Simulation summary

pristine aluminum (111) substrate, O atom (bonded to Mo, and to Al of the surface; one of 2 alike) of intact adsorbed MoO2Cl2, coverage 0.91 × 10¹⁴ cm⁻² by r2SCAN ΔSCF on r2SCAN+rVV10 geometries (remark: its lab check passed, but had no case like this; partly dissociated, with a bond stretched by over 18%; at best metastable, as a reacted form is lower) => O 1s binding energy (referenced to the Fermi level, calibrated to one measured line) 529.44 eV
non-crystalline InGaZnO4 carrying 6.9 OH per nm² of surface, surface O atom (bonded to 2 Ga and In, and to Zn of the adsorbate; 2.4 Å below the adsorbate-free surface's top heavy atom) beside intact adsorbed ZnCl2, coverage 0.86 × 10¹⁴ cm⁻² by PBEsol ΔSCF on r2SCAN+rVV10 geometries (remark: its lab check passed, but had no case like this; one small patch, and a learned potential made the glass; the surface is metastable, as it has a lower form; a bond of the surface opens) => O 1s BE (vs. E_vac of the adsorbate-free surface, one-point calibration to experiment) 536.02 eV, XPS chemical shift of O 1s from the substrate component 1.38 eV
α-cristobalite SiO2(101) with 4.9 single silanols per nm², O atom (in C6H18HfMgN3O; bonded to Hf and Mg; accepting an H bond from O) of the adsorbed product of the step Mg-O-H* + Hf(NMe2)4 → Mg-O-Hf(NMe2)3* + HNMe2 (earlier: MgCp2 binds at O-H and loses Cp as CpH, then H2O replaces the grafted group's Cp with OH, releasing CpH), coverage 0.61 per nm² by HSE06 ΔSCF on r2SCAN+rVV10 geometries (remark: its lab check passed, but had no case like this; the product may have lower forms) => O 1s BE (vs. E_vac of the adsorbate-free surface, one-point calibration to experiment) 535.32 eV, XPS chemical shift of O 1s from the substrate component -2.63 eV
hydroxylated rutile SnO2(110), with 4.7 terminal OH and 4.7 bridging OH per nm², surface O atom (bonded to H and Sn, and to Hf of the adsorbate; 0.1 Å above the adsorbate-free surface's top heavy atom) beside the adsorbed product of the step O-H* + HfCl4 → O-HfCl3* + HCl, coverage 0.78 × 10¹⁴ cm⁻² by r2SCAN ΔSCF on r2SCAN+rVV10 geometries (remark: its lab check passed, but had no case like this; the product may have lower forms) => O 1s BE (vs. E_vac of the adsorbate-free surface, one-point calibration to experiment) 537.41 eV, XPS chemical shift of O 1s from the substrate component 1.41 eV, initial-state component of the O 1s binding energy shift with respect to the substrate line 0.42 eV, O 1s core-level shift from the substrate line (final-state part only) 0.99 eV
non-crystalline Al2O3 carrying 7.2 OH per nm² of surface, surface O atom (bonded to 3 Al; 2.8 Å below the surface's top heavy atom; O-Al 1.76 to 1.85 Å; one of 6 alike) by HSE06 ΔSCF on r2SCAN+rVV10 geometries (remark: one small patch, and a learned potential made the glass; the surface is metastable, as it has a lower form) => O 1s core ionization energy (vacuum-level reference, calibrated using one measured peak) 536.73 eV, XPS chemical shift of O 1s from the substrate component 0.74 eV
Mo(110)-(2×1)-O (θ = 1/2, 3-fold hollow sites), O atom (in C5H7O2; bonded to C, and to 3 Mo of the surface; one of 2 alike) of reacted acetylacetone (enol) (split into C5H7O2 (on Mo) and H (on Mo)), coverage 0.89 × 10¹⁴ cm⁻² by r2SCAN ΔSCF on r2SCAN+rVV10 geometries (remark: its lab check passed, but had no case like this; other products may be lower) => O 1s binding energy (referenced to the Fermi level, calibrated to one measured line) 532.33 eV
non-crystalline HfO2 carrying 6.7 OH per nm² of surface, surface O atom (bonded to H and Hf, and to Mo of the adsorbate; accepting an H bond from O; 1.8 Å below the adsorbate-free surface's top heavy atom) beside the adsorbed product of the step O-H* + MoO2Cl2 → O-MoO2Cl* + HCl, coverage 0.84 × 10¹⁴ cm⁻² by HSE06 ΔSCF on r2SCAN+rVV10 geometries (remark: its lab check passed, but had no case like this; one small patch, and a learned potential made the glass; the product may have lower forms) => O 1s BE (vs. E_vac of the adsorbate-free surface, one-point calibration to experiment) 536.43 eV, XPS chemical shift of O 1s from the substrate component 2.08 eV
gaseous dichlorodioxotungsten (WO2Cl2), O atom (bonded to W; one of 2 alike), isolated molecule by HSE06 ΔSCF on r2SCAN+rVV10 geometries (remark: its lab check passed, but lacked some of these elements) => O 1s core ionization energy (vacuum-level reference, calibrated using one measured peak) 538.16 eV, O 1s core-level shift with respect to O bound to 2 H atoms in gaseous H2O -1.74 eV